Simulation summary

molybdenum mononitride [Pnma], F at a vacancy trap on the Mo sublattice by PBEsol on rescaled r2SCAN geometries (remark: not checked against measurements) → log10 of the vacancies per host atom needed to trap half of the F (100 °C) -34.4, log10 of the vacancies per host atom needed to trap half of the F (400 °C) -19.3, log10 of the vacancies per host atom needed to trap half of the F (800 °C) -12.3